First-principles data

tetragonal NdNi2Ge2 [I4/mmm, tetragonal] was studied in LAK, where its magnetic moment per atom equals 0.86 Bohr magnetons per atom.

orthorhombic MnFe2Co4Ni5 [Pmm2, orthorhombic] (+0.8% (001) biaxial strain) was studied in MACE-MPA-0 (machine-learned potential), where its strain energy per atom equals 0.904 meV per atom and its average in-plane normal stress (+ tensile, − compressive) equals 1.574 GPa.